## Al3GaF12 (Im-3m, no. 229)
DFT (PBE) results
remark: doubtful: it includes the strain energy of another functional's geometry
E_mix (ref. AlF3 and GaF3, both Pm-3m): 7.385 meV/atom

## Al2GaF9 (P-3m1, no. 164)
DFT (PBEsol) results
remark: doubtful: the cell and its end members may not have kept one structure
E_mix (ref. AlF3 and GaF3, both Pm-3m): 4.555 meV/atom